Relaxed structures from a DFT study of SiH2Cl adsorbed on Si-terminated C54-TiSi2(111) precovered with 1.7 C6H6 per nm²

They can include metastable forms and reference structures, such as a clean host or a free molecule. Learned potentials proposed many of the starting structures, and made any amorphous part.

A slab (C18ClH20Si65Ti32), relaxed in rev-vdW-DF2 with the first 40 atoms held:
136
Lattice="13.9682 0 0 -5.9337 13.0041 0 0 0 25" pbc="T T F"
Si 10.981 0.555 6
Si 1.509 2.181 6
Si 6.006 3.806 6
Si 10.502 5.432 6
Si 1.03 7.057 6
Si 5.526 8.683 6
Si -3.946 10.308 6
Si 0.551 11.934 6
Si 8.08 1.548 6.934
Si -1.392 3.174 6.934
Si 3.104 4.799 6.934
Si 7.601 6.425 6.934
Si -1.871 8.05 6.934
Si 2.625 9.676 6.934
Si 7.122 11.301 6.934
Si -2.35 12.927 6.934
Ti 13.449 0.798 7.256
Ti 3.977 2.423 7.256
Ti 8.473 4.049 7.256
Ti -0.999 5.674 7.256
Ti 3.498 7.3 7.256
Ti 7.994 8.925 7.256
Ti -1.478 10.551 7.256
Ti 3.019 12.176 7.256
Ti 6.051 0.165 8.19
Ti 10.548 1.791 8.19
Ti 1.076 3.416 8.19
Ti 5.572 5.042 8.19
Ti 10.068 6.667 8.19
Ti 0.597 8.293 8.19
Ti 5.093 9.918 8.19
Ti -4.379 11.544 8.19
Si 1.948 1.04 8.512
Si 6.445 2.666 8.512
Si 10.941 4.291 8.512
Si 1.469 5.917 8.512
Si 5.965 7.542 8.512
Si -3.506 9.168 8.512
Si 0.99 10.793 8.512
Si 5.486 12.419 8.512
Si -1.925 11.861 9.449
Si 8.511 0.452 9.456
Si 13.002 2.085 9.453
Si 3.526 3.712 9.452
Si 8.024 5.328 9.455
Si -1.447 6.958 9.46
Si 3.049 8.585 9.454
Si 7.546 10.211 9.454
Si 4.338 1.311 9.737
Si 8.829 2.92 9.737
Si -0.634 4.548 9.73
Si 3.863 6.172 9.733
Si 8.338 7.798 9.717
Si 3.378 11.047 9.733
Si 7.878 12.678 9.739
Si -1.139 9.452 9.756
Si 10.921 0.669 10.546
Si 1.445 2.289 10.543
Si 5.931 3.922 10.543
Si 10.435 5.541 10.54
Si 1.005 7.153 10.508
Si 5.444 8.797 10.529
Si -3.987 10.433 10.507
Si 0.476 12.04 10.525
Ti 6.821 1.533 11.138
Ti 11.312 3.158 11.134
Ti 1.844 4.781 11.143
Ti 6.332 6.412 11.125
Ti -3.152 8.026 11.114
Ti 5.848 11.281 11.129
Ti 1.363 9.648 11.156
Ti -3.611 12.908 11.16
Ti 13.36 0.943 11.893
Ti 3.879 2.583 11.898
Ti 8.382 4.185 11.9
Ti -1.081 5.799 11.894
Ti 3.429 7.445 11.882
Ti 7.894 9.058 11.887
Ti 2.977 12.322 11.884
Ti -1.553 10.729 12.002
Si -0.285 3.465 12.232
Si 8.718 6.717 12.223
Si 4.699 0.262 12.259
Si 9.194 1.855 12.268
Si 4.224 5.108 12.285
Si -0.823 8.312 12.346
Si 3.727 9.979 12.286
Si 8.192 11.621 12.286
Si -3.937 10.204 12.83
Si 11.08 0.472 12.913
Si 1.586 2.086 12.906
Si 6.096 3.7 12.907
Si 10.59 5.336 12.905
Si 1.128 6.98 12.862
Si 5.609 8.593 12.888
Si 0.695 11.951 12.864
H -1.57 10.875 14.037
Si -1.234 9.4 14.382
H 12.884 2.36 15.321
H -2.356 8.939 15.254
H 7.363 5.88 15.402
H 0.556 4.224 15.508
H 9.241 7.508 15.515
C -1.417 3.351 15.635
C 7.165 6.927 15.643
C -0.498 4.398 15.739
C 8.218 7.843 15.699
Cl 0.418 9.589 15.66
H 7.04 0.424 15.831
H 10.482 2.76 15.816
H 5.024 6.654 15.787
H -1.221 12.56 15.758
C 4.89 0.626 15.889
C 6.198 1.112 15.937
C 11.202 3.577 15.913
C 5.854 7.362 15.853
H 2.788 1.119 15.975
C 3.81 1.503 16.016
C 7.962 9.189 15.973
H 8.788 9.903 16.013
C 6.426 2.478 16.12
C -0.924 5.669 16.134
C 5.597 8.71 16.127
C 4.038 2.868 16.205
H 7.449 2.86 16.162
H -0.204 6.486 16.222
C 6.653 9.623 16.189
C 5.346 3.354 16.262
H 3.195 3.554 16.31
C 10.774 4.847 16.309
H 4.571 9.048 16.284
H 5.525 4.418 16.426
C -2.272 5.891 16.426
H 6.452 10.676 16.395
H 9.721 5.023 16.54
H -2.603 6.88 16.747

A slab (C18ClH20Si65Ti32), relaxed in rev-vdW-DF2 with the first 40 atoms held:
136
Lattice="13.9682 0 0 -5.9337 13.0041 0 0 0 25" pbc="T T F"
Si 10.981 0.555 6
Si 1.509 2.181 6
Si 6.006 3.806 6
Si 10.502 5.432 6
Si 1.03 7.057 6
Si 5.526 8.683 6
Si -3.946 10.308 6
Si 0.551 11.934 6
Si 8.08 1.548 6.934
Si -1.392 3.174 6.934
Si 3.104 4.799 6.934
Si 7.601 6.425 6.934
Si -1.871 8.05 6.934
Si 2.625 9.676 6.934
Si 7.122 11.301 6.934
Si -2.35 12.927 6.934
Ti 13.449 0.798 7.256
Ti 3.977 2.423 7.256
Ti 8.473 4.049 7.256
Ti -0.999 5.674 7.256
Ti 3.498 7.3 7.256
Ti 7.994 8.925 7.256
Ti -1.478 10.551 7.256
Ti 3.019 12.176 7.256
Ti 6.051 0.165 8.19
Ti 10.548 1.791 8.19
Ti 1.076 3.416 8.19
Ti 5.572 5.042 8.19
Ti 10.068 6.667 8.19
Ti 0.597 8.293 8.19
Ti 5.093 9.918 8.19
Ti -4.379 11.544 8.19
Si 1.948 1.04 8.512
Si 6.445 2.666 8.512
Si 10.941 4.291 8.512
Si 1.469 5.917 8.512
Si 5.965 7.542 8.512
Si -3.506 9.168 8.512
Si 0.99 10.793 8.512
Si 5.486 12.419 8.512
Si 3.53 3.727 9.441
Si 8.505 0.454 9.452
Si 12.996 2.081 9.454
Si 8.029 5.33 9.459
Si -1.445 6.959 9.457
Si 3.049 8.586 9.455
Si 7.547 10.207 9.457
Si -1.924 11.836 9.455
Si 4.327 1.305 9.737
Si 8.834 2.92 9.738
Si -0.639 4.545 9.737
Si 3.86 6.183 9.732
Si 8.354 7.795 9.738
Si -1.117 9.428 9.737
Si 3.384 11.045 9.737
Si 7.864 12.676 9.724
Si 10.897 0.67 10.53
Si 1.451 2.3 10.533
Si 5.944 3.916 10.542
Si 0.965 7.171 10.544
Si 5.457 8.799 10.541
Si -4.011 10.411 10.542
Si 0.493 12.032 10.526
Si 10.437 5.54 10.55
Ti 6.822 1.517 11.129
Ti 11.314 3.151 11.136
Ti 1.841 4.782 11.142
Ti 6.337 6.407 11.141
Ti -3.136 8.03 11.141
Ti 5.855 11.289 11.131
Ti -3.632 12.897 11.095
Ti 1.368 9.656 11.153
Ti 13.365 0.928 11.903
Ti 3.902 2.551 11.947
Ti 8.395 4.18 11.903
Ti -1.081 5.806 11.899
Ti 3.415 7.44 11.906
Ti 7.911 9.056 11.898
Ti -1.56 10.691 11.91
Ti 2.94 12.315 11.886
Si 4.229 5.097 12.23
Si -0.758 8.339 12.231
Si 8.245 11.588 12.232
Si 4.65 0.231 12.276
Si 9.187 1.845 12.29
Si -0.274 3.468 12.271
Si 8.713 6.718 12.273
Si 3.748 9.977 12.285
Si 11.068 0.454 12.889
Si 1.591 2.055 12.874
Si 6.104 3.687 12.903
Si 10.594 5.326 12.913
Si 1.114 6.951 12.905
Si 5.623 8.579 12.906
Si -3.857 10.198 12.908
Si 0.628 11.903 12.884
Si 3.918 1.826 14.497
H 3.117 0.651 14.996
H 3.454 2.977 15.351
H -1.623 7.293 15.366
Cl 5.823 1.468 15.477
H -0.023 9.199 15.454
H 6.736 10.879 15.457
H -5.297 12.448 15.511
C -1.975 8.29 15.641
C -1.078 9.361 15.688
C 6.576 11.938 15.673
C 7.661 12.818 15.696
H 5.38 4.466 15.807
C 13.387 1.174 15.941
H 3.107 5.464 15.904
C 5.265 5.549 15.896
H 7.39 5.928 15.891
H 9.941 7.662 15.88
C -3.325 8.497 15.929
H 4.428 11.742 15.85
C 5.283 12.422 15.884
H 0.269 1.86 15.961
C 3.986 6.11 15.963
C 6.392 6.368 15.96
C -1.527 10.638 16.034
C 11.008 0.781 16.128
C 3.836 7.49 16.117
C 6.243 7.749 16.112
H -0.83 11.479 16.072
C 12.095 1.657 16.157
H 2.838 7.929 16.176
C 4.965 8.308 16.2
H 7.126 8.389 16.172
H 9.995 1.157 16.287
H 11.933 2.722 16.341
H 4.849 9.385 16.338
C -3.774 9.774 16.282
C -2.874 10.841 16.34
H 9.141 9.937 16.525
H -3.22 11.837 16.623

A slab (C18ClH20Si65Ti32), relaxed in rev-vdW-DF2 with the first 40 atoms held:
136
Lattice="13.9682 0 0 -5.9337 13.0041 0 0 0 25" pbc="T T F"
Si 10.981 0.555 6
Si 1.509 2.181 6
Si 6.006 3.806 6
Si 10.502 5.432 6
Si 1.03 7.057 6
Si 5.526 8.683 6
Si -3.946 10.308 6
Si 0.551 11.934 6
Si 8.08 1.548 6.934
Si -1.392 3.174 6.934
Si 3.104 4.799 6.934
Si 7.601 6.425 6.934
Si -1.871 8.05 6.934
Si 2.625 9.676 6.934
Si 7.122 11.301 6.934
Si -2.35 12.927 6.934
Ti 13.449 0.798 7.256
Ti 3.977 2.423 7.256
Ti 8.473 4.049 7.256
Ti -0.999 5.674 7.256
Ti 3.498 7.3 7.256
Ti 7.994 8.925 7.256
Ti -1.478 10.551 7.256
Ti 3.019 12.176 7.256
Ti 6.051 0.165 8.19
Ti 10.548 1.791 8.19
Ti 1.076 3.416 8.19
Ti 5.572 5.042 8.19
Ti 10.068 6.667 8.19
Ti 0.597 8.293 8.19
Ti 5.093 9.918 8.19
Ti -4.379 11.544 8.19
Si 1.948 1.04 8.512
Si 6.445 2.666 8.512
Si 10.941 4.291 8.512
Si 1.469 5.917 8.512
Si 5.965 7.542 8.512
Si -3.506 9.168 8.512
Si 0.99 10.793 8.512
Si 5.486 12.419 8.512
Si -1.447 6.984 9.447
Si 8.503 0.452 9.456
Si 13.003 2.082 9.461
Si 3.526 3.709 9.454
Si 8.027 5.335 9.453
Si 3.057 8.582 9.457
Si 7.545 10.213 9.453
Si -1.931 11.839 9.451
Si 4.341 1.298 9.733
Si 8.82 2.919 9.72
Si 3.858 6.17 9.736
Si 8.355 7.803 9.738
Si -1.118 9.438 9.735
Si 3.375 11.049 9.737
Si 7.885 12.672 9.737
Si -0.659 4.575 9.756
Si 10.913 0.663 10.529
Si 1.486 2.279 10.508
Si 5.923 3.922 10.519
Si 10.464 5.555 10.512
Si 0.952 7.165 10.521
Si 5.467 8.798 10.547
Si -4.016 10.416 10.542
Si 0.477 12.049 10.548
Ti 6.811 1.537 11.127
Ti 11.296 3.147 11.116
Ti 6.326 6.405 11.127
Ti 1.366 9.66 11.138
Ti 5.858 11.289 11.139
Ti -3.613 12.907 11.146
Ti 1.842 4.774 11.156
Ti -3.132 8.033 11.155
Ti 13.368 0.926 11.894
Ti 3.915 2.571 11.89
Ti 8.377 4.191 11.876
Ti 3.455 7.447 11.882
Ti 7.908 9.076 11.892
Ti -1.577 10.707 11.894
Ti 2.923 12.315 11.904
Ti -1.086 5.85 12.002
Si 4.705 0.225 12.264
Si 9.172 1.858 12.257
Si 4.202 5.108 12.292
Si 8.671 6.75 12.279
Si -0.758 8.39 12.266
Si 3.742 9.982 12.262
Si 8.223 11.597 12.26
Si -0.338 3.439 12.351
Si 10.5 5.321 12.84
Si 11.057 0.487 12.88
Si 1.608 2.099 12.862
Si 6.099 3.739 12.868
Si 1.17 7.063 12.856
Si 5.626 8.596 12.913
Si -3.864 10.233 12.907
Si 0.639 11.82 12.915
H -1.115 6.007 14.033
Si -0.759 4.538 14.382
H 12.105 4.047 15.26
H 2.865 8.144 15.485
H 4.993 0.906 15.58
H 7.372 1.648 15.571
H 5.93 11.891 15.584
Cl 0.891 4.786 15.659
H 0.409 8.496 15.659
H 7.668 10.119 15.737
C 5.24 1.954 15.771
C 6.574 2.367 15.771
C 2.473 9.126 15.761
C 6.965 12.161 15.803
H 12.484 1.275 15.921
C 1.095 9.324 15.855
H 4.428 10.024 15.933
C 7.941 11.166 15.887
C 13.249 0.496 15.986
H 3.176 2.57 15.963
C 4.22 2.885 15.985
C 6.888 3.712 15.987
H 7.931 4.038 15.97
C 3.35 10.184 16.009
C -4.699 11.512 16.148
C 0.608 0.842 16.245
C 4.535 4.229 16.203
C 5.868 4.642 16.207
C 0.593 10.58 16.202
H -3.936 10.734 16.217
H -0.486 10.735 16.279
C -4.348 12.852 16.323
H 0.876 1.891 16.395
H 3.737 4.956 16.358
H 6.115 5.694 16.366
C 2.85 11.439 16.363
H 2.624 0.117 16.53
C 1.471 11.636 16.463
H 3.535 12.264 16.567
H 1.079 12.611 16.755

A slab (C18ClH20Si65Ti32), relaxed in rev-vdW-DF2 with the first 40 atoms held:
136
Lattice="13.9682 0 0 -5.9337 13.0041 0 0 0 25" pbc="T T F"
Si 10.981 0.555 6
Si 1.509 2.181 6
Si 6.006 3.806 6
Si 10.502 5.432 6
Si 1.03 7.057 6
Si 5.526 8.683 6
Si -3.946 10.308 6
Si 0.551 11.934 6
Si 8.08 1.548 6.934
Si -1.392 3.174 6.934
Si 3.104 4.799 6.934
Si 7.601 6.425 6.934
Si -1.871 8.05 6.934
Si 2.625 9.676 6.934
Si 7.122 11.301 6.934
Si -2.35 12.927 6.934
Ti 13.449 0.798 7.256
Ti 3.977 2.423 7.256
Ti 8.473 4.049 7.256
Ti -0.999 5.674 7.256
Ti 3.498 7.3 7.256
Ti 7.994 8.925 7.256
Ti -1.478 10.551 7.256
Ti 3.019 12.176 7.256
Ti 6.051 0.165 8.19
Ti 10.548 1.791 8.19
Ti 1.076 3.416 8.19
Ti 5.572 5.042 8.19
Ti 10.068 6.667 8.19
Ti 0.597 8.293 8.19
Ti 5.093 9.918 8.19
Ti -4.379 11.544 8.19
Si 1.948 1.04 8.512
Si 6.445 2.666 8.512
Si 10.941 4.291 8.512
Si 1.469 5.917 8.512
Si 5.965 7.542 8.512
Si -3.506 9.168 8.512
Si 0.99 10.793 8.512
Si 5.486 12.419 8.512
Si -1.446 6.975 9.439
Si 8.503 0.454 9.457
Si 13.004 2.079 9.455
Si 3.53 3.707 9.453
Si 8.021 5.329 9.457
Si 3.053 8.582 9.457
Si 7.544 10.21 9.455
Si -1.927 11.839 9.457
Si 4.343 1.295 9.741
Si 8.827 2.918 9.736
Si -0.646 4.552 9.736
Si 3.856 6.171 9.738
Si 8.351 7.797 9.73
Si -1.117 9.431 9.73
Si 3.38 11.049 9.739
Si 7.879 12.673 9.74
Si 10.907 0.657 10.526
Si 1.449 2.289 10.521
Si 5.927 3.916 10.549
Si 10.448 5.549 10.539
Si 0.962 7.168 10.546
Si 5.458 8.798 10.544
Si -4.019 10.426 10.539
Si 0.485 12.046 10.532
Ti 6.818 1.528 11.139
Ti 11.297 3.14 11.102
Ti 1.846 4.773 11.133
Ti 6.335 6.408 11.136
Ti -3.137 8.037 11.135
Ti 1.362 9.657 11.137
Ti 5.861 11.285 11.143
Ti -3.611 12.912 11.154
Ti 13.374 0.94 11.894
Ti 3.894 2.566 11.896
Ti 8.392 4.179 11.903
Ti -1.083 5.8 11.94
Ti 3.413 7.432 11.903
Ti 7.908 9.063 11.897
Ti -1.562 10.688 11.896
Ti 2.946 12.312 11.909
Si 8.726 6.719 12.239
Si -0.749 8.349 12.24
Si 4.691 0.226 12.278
Si 9.192 1.844 12.28
Si -0.318 3.483 12.284
Si 4.214 5.099 12.284
Si 3.749 9.965 12.261
Si 8.225 11.6 12.279
Si 11.085 0.485 12.882
Si 1.582 2.12 12.881
Si 6.101 3.707 12.91
Si 10.578 5.293 12.883
Si 1.121 6.93 12.912
Si 5.619 8.564 12.909
Si -3.859 10.211 12.893
Si 0.633 11.84 12.881
Si -1.075 5.202 14.51
H -1.812 4.008 15.062
H -1.573 6.363 15.33
H 7.973 5.454 15.38
Cl 0.858 4.952 15.471
H 5.572 6.014 15.725
C 7.684 6.471 15.658
H 9.716 7.212 15.651
H 2.106 11.618 15.734
H 7.528 1.052 15.828
C 8.662 7.458 15.805
H 4.463 10.839 15.782
H -2.708 11.269 15.758
C 4.242 11.906 15.85
C 2.916 12.347 15.812
H -4.9 12.455 15.838
C 1.966 0.018 15.901
C 4.383 0.08 15.921
C 8.564 0.709 15.873
C 6.338 6.784 15.851
C -2.741 12.357 15.853
H -0.593 12.56 15.887
C 10.927 1.2 16.023
C 1.93 1.411 16.023
C 4.348 1.472 16.033
C 9.602 1.638 15.98
H 9.38 2.706 16.023
H 6.319 12.496 15.976
C 5.28 12.835 15.954
H 0.975 1.939 16.076
H 11.739 1.927 16.098
H 5.279 2.042 16.084
C 3.123 2.138 16.088
H 3.089 3.225 16.175
C 5.968 8.085 16.202
C 8.292 8.759 16.156
H 9.057 9.528 16.283
H 4.915 8.324 16.368
C 6.947 9.071 16.359
H 6.661 10.084 16.649
